B2NP (Cm) (+1.5% uniaxial strain along [010]) was studied in r2SCAN+D3(BJ), where its strain-induced change in total energy equals 3.579 meV/atom and its uniaxial stress (tension positive) equals 8.340 GPa.